Computed values

Q: What does PBEsol give for the Cd1 Li1 Pt1 Sn1 (110) surface (F-43m) (9.2 Å film)?
A: The work function is 4.15 eV.